Computed values

r²SCAN run on C3Ta2Zr in P63/mmc, #194, H interstitial finished: binding energy of one added H atom = -1.14 eV, volume that one added H atom takes up = 1.8 Å³, change of the cell's net moment with one H atom added = 0.00 μB
HSE run on In2GaAlAs4 in P2221 finished: computed band gap = 1.16 eV
r²SCAN run on Sr2PtGeO6 in R-3 finished: net magnetic moment = 0.00 μB/atom
r²SCAN run on H5K3Zn in I4/mcm, #140 finished: bulk modulus = 18 GPa